Computed values

ordered Cd0.2Zn0.8S (space group Imm2), (100) facet, thickness t = 7.7 Å | HSE06 | specific surface energy 0.43 J m⁻²
ordered CdSn0.5Si0.5As2 (space group I-4), (100) facet, thickness t = 6.0 Å | PBEsol | specific surface energy 0.57 J m⁻²
AuSr2N (space group P2_1/m), (110) facet, thickness t = 8.9 Å | HSE06 (remark: doubtful: it includes the strain energy of another functional's geometry) | specific surface energy 0.82 J m⁻²
ZnCaBaAs2 (space group Cmc2_1), (110) facet, thickness t = 4.2 Å | HSE06 (remark: doubtful: it includes the strain energy of another functional's geometry) | specific surface energy 0.66 J m⁻²
ZrNiP2 (space group P4/nmm), (100) facet, thickness t = 3.6 Å | PBEsol | specific surface energy 1.69 J m⁻²
CuPd5Mg4 (space group P4/mmm), (110) facet, thickness t = 8.9 Å | HSE06 (remark: doubtful: it includes the strain energy of another functional's geometry) | specific surface energy 1.18 J m⁻²
Mo3V8 (space group C2/m), (100) facet, thickness t = 10.7 Å | PET-MAD-S 1.6 (machine-learned potential) | specific surface energy 3.15 J m⁻²
Al5Ni3Pt2 (space group P2/m), (110) facet, thickness t = 10.9 Å | PBEsol | specific surface energy 2.01 J m⁻²
NiTi2P (space group P2_1/m), (001) facet, thickness t = 12.9 Å | PBEsol | specific surface energy 2.52 J m⁻²
Mo3VNb (space group Cmcm), (001) facet, thickness t = 4.4 Å | r2SCAN+D3(BJ)-ATM | specific surface energy 3.08 J m⁻²
Ni2PdCo3 (space group P-6m2), (11-20) facet, thickness t = 3.8 Å | HSE06 (remark: doubtful: it includes the strain energy of another functional's geometry) | specific surface energy 1.23 J m⁻²
Sc6IrCo5 (space group Cmmm), (010) surface, 13.1 Å film | r2SCAN | specific surface energy 1.86 J m⁻²
GaRhRuZr (space group F-43m), (110) facet, thickness t = 8.8 Å | rev-vdW-DF2 (remark: doubtful: it includes the strain energy of another functional's geometry) | specific surface energy 2.19 J m⁻²
Mo3Ge2Si4 (space group I4/mmm), (110) facet, thickness t = 9.1 Å | PBEsol | specific surface energy 2.24 J m⁻²
HgScRbBr6 (space group P312), (11-20) facet, thickness t = 3.5 Å | r2SCAN | specific surface energy 0.11 J m⁻²
ZnAu2MgBa (space group I-4m2), (100) facet, thickness t = 4.3 Å | r2SCAN+SOC (remark: doubtful: it includes the strain energy of another functional's geometry) | specific surface energy 0.76 J m⁻²
HfBaSe3 (space group Cmcm), (001) facet, thickness t = 7.8 Å | BEEF-vdW (remark: doubtful: it includes the strain energy of another functional's geometry) | specific surface energy 0.44 J m⁻²
ordered In0.5GaAl0.5O3 (space group C2/c), (001) facet, thickness t = 7.8 Å | PBEsol | specific surface energy 1.33 J m⁻²
Ir5Rh4 (space group Immm), (001) surface, 11.4 Å film | r2SCAN+D3(BJ)-ATM+SOC (remark: doubtful: it includes the strain energy of another functional's geometry) | specific surface energy 3.29 J m⁻²
Ta4Ru3Al (space group P4/mmm), (110) surface, 8.5 Å film | HSE06 (remark: doubtful: it includes the strain energy of another functional's geometry) | specific surface energy 2.13 J m⁻²
AgRh2Sr6 (space group P-31m), (10-10) facet, thickness t = 12.7 Å | r2SCAN | specific surface energy 0.59 J m⁻²
NiCo4Ru (space group Amm2), (110) facet, thickness t = 6.4 Å | PBEsol | specific surface energy 3.05 J m⁻²
Pd4RhY5 (space group P4/mmm), (110) facet, thickness t = 7.3 Å | HSE06 (remark: doubtful: it includes the strain energy of another functional's geometry) | specific surface energy 1.11 J m⁻²
Ga5NiSc6 (space group Cmmm), (010) facet, thickness t = 6.9 Å | LDA (remark: doubtful: it includes the strain energy of another functional's geometry) | specific surface energy 1.46 J m⁻²